Computed values

| Formula | Space group | System | Method | Remark | Result |
|---|---|---|---|---|---|
| Pd2Se | C2/c | (310) surface, ending in PdSe over Pd | r2SCAN | - | vacuum work function 5.15 eV |
| lithiowodginite (LiTa3O8) | - | manganese-on-lithium substitution | r2SCAN with HSE06 band edges | further charges may be stable | FWHM at 300 K of the luminescence from electron capture by a centre of charge +2 0.71 eV |
| ScxIn1−xNbO4 (x = 0.25) | P2/c | randomly substituted solid solution | HSE06 | - | theoretical band gap with SOC 4.88 eV; theoretical direct band gap 5.02 eV; theoretical band gap bowing parameter 0.62 eV |
| w-AlN | - | nitrogen vacancy next to a germanium-on-aluminum substitution | HSE06 | a lower state of Ge_Al–v_N(-3) may be missing | (-3/-2) defect level above the top of the valence band 4.81 eV; (-3/-2) defect level below the bottom of the conduction band 0.79 eV |